DFT results

rock-salt ScN (Fm-3m), (001) surface, 15.8 Å film
functional: MACE-MPA-0 (machine-learned potential)
surface energy: 1.39 J/m2

CaF2-type cobalt disilicide, (111)-oriented surface, 9.2-Å-thick slab
functional: PBE
remark: doubtful: it includes the strain energy of another functional's geometry
surface energy: 1.58 J/m2